Q: What does TPSS give for Cu2 Hg1 Pb1 S3 Se1 [No. 8]?
A: The near-Fermi-level density of states (DOS, window half-width ≈ 0.2 eV) is 0.270 states/eV per atom.

Task: estimate the SevenNet-0 (machine-learned potential) result for Cu1 In3 Sr1 [No. 107] (remark: without LO-TO splitting).
Answer: top zone-centre optical mode 168 1/cm